At the DFT (HSE06) level, FeO (iron oxide) (space group Immm) (start: HSE06) shows a HSE06 generalized Kohn–Sham gap underlying the G₀W₀ calculation of 2.02 eV.